Pd$_{2}$LiBi(110) (P4/mmm), d$_{slab}$ = 4.8 Å by DFT-PBEsol => WF 3.92 eV